Calculated properties

Formula, Case, Functional, Remark, Result
a-Al2O3 with a surface OH coverage of 7.2 per nm², "reaction O-H* + GaMe3 → O-GaMe2* + CH4 (GaMe3 = trimethylgallium) at a full inhibitor layer of aniline (bound by aniline + OH* → C6H6N* + H2O; 4.5 per nm²), less one molecule per cell,, slab cell with a surface area of 1.11 nm²", r2SCAN+rVV10, one patch of a glass that a learned potential made; the slab has a lower form, reacting H-C distance at the transition state 1.37 Å; reacting Ga-O distance at the transition state 3.06 Å; reacting O-H distance at the transition state 1.29 Å; reacting Ga-C distance at the transition state 2.23 Å
a-HfO2 with a surface OH coverage of 6.7 per nm², "reaction O-H* + HfCp2Me2 → O-Hf(C5H5)2Me* + CH4 (HfCp2Me2 = bis(cyclopentadienyl)dimethylhafnium) at a full inhibitor layer of (dimethylamino)trimethylsilane (bound by SiMe3(NMe2) + H* → SiC3H9* + C2H7N; 2.5 per nm²), slab cell with a surface area of 1.19 nm²", r2SCAN+rVV10, one patch of a glass that a learned potential made, reacting H-C distance at the transition state 1.43 Å; reacting Hf-O distance at the transition state 2.20 Å; reacting O-H distance at the transition state 1.18 Å; reacting Hf-C distance at the transition state 2.56 Å
amorphous SiO2 with 4.1 OH per nm², "reaction O-H* + Mo(C6H6)2 → O-Mo(C6H6)(C6H6·H)* at a full inhibitor layer of (dimethylamino)trimethylsilane (bound by SiMe3(NMe2) + H* → SiC3H9* + C2H7N; 2.8 per nm²), 1.45 nm² cell", r2SCAN+rVV10, a spectator ligand has slipped on or left its metal; one patch of a glass that a learned potential made; the slab has a lower form, reacting H-C distance at the transition state 1.46 Å; reacting Mo-O distance at the transition state 2.34 Å; reacting O-H distance at the transition state 1.41 Å; reacting Mo-C distance at the transition state 2.15 Å
a-Si3N4 slab terminated by NH2 (4.3 nm⁻²) and NH (4.3 nm⁻²), "reaction N-H* + Ru(EtCp)2 → N-Ru(EtCp)* + EtCpH (Ru(EtCp)2 = bis(ethylcyclopentadienyl)ruthenium) at a full inhibitor layer of dichlorodimethylsilane (bound by SiMe2Cl2 + H* → SiC2H6Cl* + HCl; 2.6 per nm²), slab cell with a surface area of 1.16 nm²", r2SCAN+rVV10, an unconfirmed saddle; one patch of a glass that a learned potential made; the slab has a lower form, reacting H-C distance at the transition state 1.28 Å; reacting Ru-N distance at the transition state 2.32 Å; reacting N-H distance at the transition state 1.55 Å; reacting Ru-C distance at the transition state (shortest of 5) 2.27 Å; reacting Ru-C distance at the transition state (longest of 5) 3.62 Å